First-principles data

1. Hf4NbC2N3 (Cm), (010) surface, 6.8 Å film: r²SCAN ⟨d_NN⟩ 2.193 Å, film thickness measured between the outermost atomic centers 4.760 Å, closest atom–atom distance 2.055 Å